G0W0@ωB97X-D3(BJ)//ωB97X-D3(BJ) gives gaseous SbCl3(py) (name: trichloro(pyridine)antimony) (remark: not checked against measurements) a binding energy of occupied level 2 (counted from the highest, with levels of like energy grouped) of 10.4 eV, a binding energy of occupied level 3 (counted from the highest, with levels of like energy grouped) of 10.7 eV, a binding energy of occupied level 4 (counted from the highest, with levels of like energy grouped) of 11.0 eV, a binding energy of occupied level 5 (counted from the highest, with levels of like energy grouped) of 11.1 eV, a binding energy of occupied level 6 (counted from the highest, with levels of like energy grouped) of 11.2 eV and a binding energy of occupied level 7 (counted from the highest, with levels of like energy grouped) of 11.7 eV.
LAK on r2SCAN geometries predicts that an O atom (bonded to 3 Ga; 2.96 Å from the defect) at an O vacancy (charge 0; the missing O was bonded to 1 Ga and 2 Zn; nearest metals Ga at 1.5 Å, Zn at 1.6 Å, Zn at 1.7 Å, Zn at 3.5 Å and Zn at 3.6 Å) in amorphous Ga-Zn oxide (Ga:Zn = 1:1) (remark: such values missed their lab check; a learned potential made the glass) has a quadrupole coupling C_Q of ¹⁷O of 5.30 MHz.
r2SCAN gives diamond (Fd-3m) with Bi on 0.781% of the C sites (1.4×10²¹ cm⁻³) (periodic array of neutral dopants, at the undoped r2SCAN lattice, no spin-orbit coupling) (remark: not checked against measurements; its carriers are neither clearly free nor bound) a shift on doping of the lowest level into which the conduction band edge splits of -0.126 eV, a spectral weight of the lowest level into which the conduction band edge splits of 47 %, a shift on doping of the second-lowest level into which the conduction band edge splits of -0.076 eV and a spectral weight of the second-lowest level into which the conduction band edge splits of 46 %.
r2SCAN gives Pt at the coincidence interface of Cu(111) with O-terminated α-quartz SiO2(0001) (one solute atom per 0.66 nm², matched at 4:1 surface cells, rotated by 0°, SiO2 strained by 2.8% and 2.8%) (remark: not checked against measurements; an idealized interface, with no sites tried inside the SiO2) a segregation energy from a substitutional site in bulk Cu (negative if bound) (most stable site) of 0.05 eV.
LDA gives a (001)-oriented BaTiO₃/BaZrO₃ perovskite superlattice (2 and 2 cation planes in turn, stress-free, space group Pnc2, pseudocubic axes a ≤ b, single domain at 0 K and fixed strain) (remark: the same calculation in r2SCAN+rVV10 missed its lab check; the cell is polar, so this may be a frozen ferroelectric's response) a mean static permittivity of 40.3, a static permittivity normal to the layers of 55.9, a static permittivity along a of 32.6, a static permittivity along b of 32.6 and a static permittivity along c of 55.9.
ωB97M-V/SMD//B3LYP-D4 predicts that aqueous-phase oxidation of the Ge-Ge bond of GeH₂(OH)-GeH₃ (Ge cluster model) by H₂O₂ + F⁻ (3 further explicit waters, etchant at 1 mol/L, its parts already together, one-step oxidation) (remark: this method missed its lab check; the change with temperature is unreliable; ωB97M-V's barriers for Ge and SiGe are far above those from measured etch rates) has a Gibbs energy barrier at 80 °C (largest rise from the reactants or any minimum reached first) of 142.8 kJ/mol and a log10 of the Eyring rate per bond in s⁻¹ (80 °C, 1 mol/L of preassociated etchant) of -8.3.
HSE06 gives Be on Al's site next to Zr on Al's site in wurtzite AlN (P63mc) (charge +1, spin 1/2, about C1 symmetry, nucleus: Al with 4 N at 1.87 to 1.90 Å, 1.89 Å from the atom with the most spin, the lower in isotropic coupling's size of 2 such) a quadrupole coupling eQVzz/h of ²⁷Al of 5.13 MHz, a field-gradient asymmetry η of 0.28, a net spin on the atom (in its Voronoi cell) of -0.002 electrons, a net s spin on the atom (in its PAW sphere) of -0.003 electrons, a net p spin on the atom (in its PAW sphere) of -0.005 electrons and a net d spin on the atom (in its PAW sphere) of 0.004 electrons.
r2SCAN predicts that an O atom (bonded to 3 Ga; 2.47 Å from the defect) at interstitial H (charge +1; as a hydroxyl; nearest metals Ga at 2.4 Å, In at 2.6 Å, Ga at 3.1 Å, Ga at 3.2 Å and In at 3.2 Å) in amorphous indium gallium oxide with an atomic In:Ga ratio of 1:2 (remark: such values missed their lab check; a learned potential made the glass; includes a lasting rearrangement of the glass) has a quadrupole coupling C_Q of ¹⁷O of 4.91 MHz and a field-gradient asymmetry η of 0.69.
PW6B95-D3(BJ)//ωB97X-D3(BJ) gives the reactant complex of the gas-phase abstraction Ru(C2H5)Cp(CO)2 + O → Ru(C2H4)Cp(CO)2 + OH (triplet) (remark: not checked against measurements) an enthalpy at 298 K relative to the separated reactants of -40.6 kJ/mol.
r2SCAN ΔSCF on r2SCAN+rVV10 geometries gives a Ti atom (in C12H21O2Ti; bonded to 2 O and 5 C, and to O of the surface) of the adsorbed product of the step O-H* + Ti(C5Me5)(OMe)3 → O-Ti(C5Me5)(OMe)2* + MeOH on OH-terminated anatase TiO₂(001) (4.7 terminal OH nm⁻²) (coverage 0.78 per nm²) (remark: not checked against measurements; the real surface's full reconstruction is left out; the product may have lower forms; less sure for a transition metal in a compound) a core-level Ti 2p3/2 binding-energy shift (relative to Ti bonded to 3 O and 5 C in gaseous Ti(C5Me5)(OMe)3) of 0.48 eV, an initial-state part of the Ti 2p3/2 shift (relative to Ti bonded to 3 O and 5 C in gaseous Ti(C5Me5)(OMe)3) of 1.43 eV and a final-state (screening) part of the Ti 2p3/2 shift (relative to Ti bonded to 3 O and 5 C in gaseous Ti(C5Me5)(OMe)3) of -0.95 eV.
r2SCAN molecular dynamics gives a recoiling P atom in GaP (F-43m) (bonded to 4 Ga, 144-atom cell at 0 K, kicked along [0.17 -1 0.01], 48° from pointing at a bonded neighbour, on a line that passes 1.6 Å from the Ga atom 4.2 Å ahead, one trajectory after a recoil of 17.2 eV) a number of vacant Ga sites left of 0.00, a number of vacant P sites left of 1, a number of atoms left out of place (interstitial, shifted or on another element's site) of 2, a number of atoms that took a like atom's site of 0.00 and a final distance of the struck atom from its site of 6.0 Å.
r2SCAN ΔSCF on r2SCAN+rVV10 geometries gives a surface Hf atom (bonded to 6 O, and to Cl of the adsorbate; 3.2 Å below the adsorbate-free surface's top heavy atom; one of 2 alike) beside reacted WCl6 (split into Cl5W (on Hf and O) and Cl (on Hf)) on amorphous HfO₂ with a surface OH density of 6.7 nm⁻² (coverage 0.84 per nm²) (remark: its lab check passed, but had no case like this; one small patch, and a learned potential made the glass; other products may be lower; less sure for a transition metal in a compound) a core-level Hf 4f7/2 binding-energy shift (relative to the substrate's own line) of 0.70 eV, an initial-state part of the Hf 4f7/2 shift (relative to the substrate's own line) of 0.72 eV and a final-state (screening) part of the Hf 4f7/2 shift (relative to the substrate's own line) of -0.02 eV.
r2SCAN gives a freestanding 1.11-nm-thick (001)-oriented thin film of Al3 Hf1 (#139) (D022 structure, 5 atomic layers, both faces Al-terminated, 300 K, current along [110]) (remark: not checked against measurements) a ballistic conductance per width (Fermi level shifted by -0.2 eV) of 6.14 G₀/nm, a ballistic conductance per width (Fermi level shifted by -0.1 eV) of 6.27 G₀/nm, a ballistic conductance per width (Fermi level shifted by +0.1 eV) of 6.68 G₀/nm and a ballistic conductance per width (Fermi level shifted by +0.2 eV) of 5.90 G₀/nm.
r2SCAN ΔSCF gives Zr on La's site next to interstitial H in hexagonal La2O3 (P-3m1) (charge -2, atom: Zr with 5 O at 2.06 to 2.22 Å, part of the defect) (remark: such values missed their lab check, which had only other elements) a core-level Zr 3d binding-energy shift (relative to Zr on La's site at charge +1) of -1.92 eV, an initial-state part of the Zr 3d shift (relative to Zr on La's site at charge +1) of -1.12 eV and a final-state (screening) part of the Zr 3d shift (relative to Zr on La's site at charge +1) of -0.80 eV.
HSE06-D3(BJ) on r2SCAN+rVV10 geometries gives a bilayer of α-In2Se3-type In2Te3 (fourfold side up) on α-In2Se3-type In2Te3 (fourfold side down) in AbBcA CaBbC stacking (sites lettered from the bottom, anions in capitals) (remark: not checked against measurements; a layer's own planes slip at some shifts, so it may keep its form only by symmetry; sensitive to the layer spacing, which this method didn't relax) an energy relative to AbBcA BcAaB stacking of 40.69 meV per unit cell.
harmonic transition-state theory on r2SCAN+rVV10//rev-vdW-DF2 gives the reaction Ta(NH3)Cp(CO)4* → TaCp(CO)4* + NH3* on N-terminated ε-TaN(10-11) (remark: the same calculation in rev-vdW-DF2 missed its lab check on barriers) a log10 of the forward rate constant in s⁻¹ (200 °C) of 5.3, a log10 of the forward rate constant in s⁻¹ (300 °C) of 6.8, a log10 of the forward rate constant in s⁻¹ (400 °C) of 7.8 and a log10 of the backward rate constant in s⁻¹ (300 °C, per site at unit coverages) of -4.0.
r2SCAN+rVV10 predicts that a gain peak (mostly the O-H stretch of hydrogen-bonded OH bonded to Si; the lower in wavenumber of 2 such) in the infrared difference spectrum (after less before, reacting groups only, field normal to the surface, 20 cm-1 line width) of the step Sn-O-H* + HfCl4 → Sn-O-HfCl3* + HCl (earlier: SnCl4 binds at O-H and loses Cl as HCl, then H2O replaces the grafted group's Cl with OH, releasing HCl (three times)) on low-cristobalite SiO₂(101) (single-silanol coverage: 4.9 nm⁻²) (1.6 nm² cell) (remark: not checked against measurements; the product may have lower forms) has an infrared intensity gained (per cell, as that of one line of the same height) of 99 km/mol.
LAK on r2SCAN geometries gives MgZnO₂ (Pmc2₁) with 3.12% Al on the Mg site, 6.6×10²⁰ Al atoms/cm³ (ordered alloy, periodic array of neutral dopants, at the undoped r2SCAN lattice, no spin-orbit coupling) (remark: not checked against measurements) a Fermi level above the conduction band edge of 0.735 eV.
PBEsol on r2SCAN+rVV10 geometries predicts that a freestanding (110)-oriented rutile TiO₂ (P42/mnm) film 6 cation layers thick (2×1 cell, bare, doped with 1 Ca for Ti and 1 O vacancy per 38 Å² cell, dopants in the middle layers) (remark: not checked against measurements) has a solution energy (taking up rock-salt CaO and giving off rutile TiO2) of 1.311 eV per Ca and a magnitude of the change on doping in the vacuum-level step of 0.36 eV.
rev-vdW-DF2 predicts that Re adsorbed on free-standing single-layer 2H-WSe₂ (remark: the same atoms are lower as another defect; not checked against measurements) has a binding energy of the free neutral atom to the sheet (positive if bound) of 2.23 eV.
r2SCAN+rVV10 predicts that a C atom (in a molecule with no bond to the surface; bonded to 3 C and Ru; one of 3 alike) of intact adsorbed (2,4-dimethylpentadienyl)(ethylcyclopentadienyl)ruthenium on β-Si₃N₄(0001) surface with 6.0 NH₂ and 6.0 NH groups per nm² (coverage 0.67 per nm²) has a shortest bond length C-C of 1.43 Å, a longest bond length C-C of 1.50 Å, a bond length C-Ru of 2.16 Å and a height above the adsorbate-free surface's top heavy atom of 4.5 Å.
r2SCAN predicts that Y migration by the vacancy mechanism in Ru (P63/mmc) (on Ru's site, paired with a vacancy of Ru) (remark: not checked against measurements) has a migration barrier (within the (001) plane) of 2.36 eV, a upper bound on the migration barrier (in all three dimensions) of 2.37 eV and a solute-vacancy binding energy (positive if they attract) of 0.93 eV.
binary-encounter-Bethe (BEB) theory on G0W0 levels//ωB97X-D3(BJ) predicts that gaseous ZrF(NH2) (name: amidofluorozirconium) (remark: not checked against measurements; a ground state's spin is unsure) has a total electron-impact ionization cross section at 8 eV of 0.477 Å², a total electron-impact ionization cross section at 10 eV of 1.23 Å², a total electron-impact ionization cross section at 12 eV of 2.07 Å², a total electron-impact ionization cross section at 15 eV of 3.25 Å², a total electron-impact ionization cross section at 20 eV of 5.21 Å² and a total electron-impact ionization cross section at 30 eV of 7.57 Å².
rev-vdW-DF2 gives an ordered monolayer of the amine C12H27N (R-NH2 → RNH2*, R = dodecyl) on bare WC(0001), ending in W (5.47 molecules per nm², 2 per cell) (remark: this kind of calculation missed its lab check; such changes were mostly too negative) a change in work function on coating of -3.05 eV.